Within r²SCAN, cleavage through a sheet of Sn on Rh sites in the (111) plane of Rh [Fm-3m] (4.0 Sn per nm² or 1 per 4 primitive cells of the plane, neutral cell, cut between atomic planes 2.19 Å apart, with Sn in the crystal before cleaving) is found to have a net Bader charge of tin of 0.97 e, a nearest Sn–Rh separation of 2.687 angstrom and a length increase ΔL perpendicular to the sheet of 0.14 angstrom.

Sn at an Zr site in a-Zr41Si11N48 (arithmetic mean over sites) was studied in r²SCAN (remark: a learned potential made the glass), where its Sn Bader charge equals 1.19 e, its QTAIM atomic volume of Sn equals 17.6 Å^3, its magnetic moment per Sn atom equals 0 μ_B and its distance from Sn to its nearest neighbor equals 2.22 angstrom.

Tin diffusing by the vacancy mechanism in ScAl [Pm-3m, #221] (initial configuration Sn on Sc site plus V(Sc), ground-state pair has Sn shifted to the Al site) was studied in r²SCAN, where its Bader charge on Sn at the saddle point equals -1.73 e, its μ(Sn) at the transition state equals 0 μ_B, its relaxation volume at the saddle point equals 0.9 Å^3, its shortest Sn–Sc separation in the transition-state geometry equals 2.81 angstrom and its shortest Sn–Al separation in the transition-state geometry equals 2.86 angstrom.

Within r²SCAN, tin diffusing by the vacancy mechanism in NbSi2 [P6_222, #180] (replacing silicon, with a silicon-site vacancy as its partner) is found to have a Q_Bader(Sn), lowest-energy state of -0.11 e, a magnetic moment of the tin atom in the minimum-energy configuration of 0 μ_B, a defect relaxation volume in the ground state of 7.5 Å^3, a shortest Sn-Nb distance in the lowest-energy state of 2.67 angstrom and a shortest Sn-Si distance in the lowest-energy state of 2.71 angstrom.

Within r²SCAN, Sn_Ta in Ta4N3 [I4/mmm, #139] (rocksalt superstructure with ordered vacancies, minimum over the inequivalent sites) is found to have a net Bader charge of tin of 0.91 e, a μ(Sn) of 0 μ_B, a relaxation volume of 5.2 Å^3, a nearest Sn–N separation of 2.33 angstrom and a nearest Sn–Ta separation of 2.72 angstrom.

Within r²SCAN, an extra Sn atom in phosphosilicate glass with one P to eight Si (charge +1, mean over cells' lowest sites) (remark: the glass is a bond-switching model) is found to have a Sn Bader charge of 0.89 e and a total magnetic moment of 1 μ_B.

Sn migration by the vacancy mechanism in NbAl3 [I4/mmm] (on Al's site, paired with a vacancy of Al) was studied in r²SCAN, where its Bader charge on Sn at the saddle point equals -1.05 e, its μ(Sn) at the transition state equals 0 μ_B, its relaxation volume at the saddle point equals 4.8 Å^3, its shortest Sn–Al separation in the transition-state geometry equals 2.77 angstrom and its shortest Sn–Nb separation in the transition-state geometry equals 2.86 angstrom.

Within r²SCAN, an extra Sn atom in amorphous Ti47N33O20 (relaxed from the largest voids, mean over sites) (remark: a learned potential made the glass) is found to have a QTAIM charge of Sn at the equilibrium position of -0.47 e, a volume enclosed by the zero-flux surfaces around Sn at its equilibrium site of 26.6 Å^3, a μ(Sn) at the equilibrium site of 0 μ_B and a shortest interatomic distance from Sn after relaxation of 2.40 angstrom.

Tin diffusing by the vacancy mechanism in OsAl [Pm-3m, #221] (replacing osmium, with an osmium-site vacancy as its partner) was studied in r²SCAN, where its Bader charge on Sn at the saddle point equals -0.34 e, its μ(Sn) at the transition state equals 0 μ_B, its relaxation volume at the saddle point equals 10.6 Å^3, its shortest Sn–Al separation in the transition-state geometry equals 2.75 angstrom and its shortest Sn–Os separation in the transition-state geometry equals 2.88 angstrom.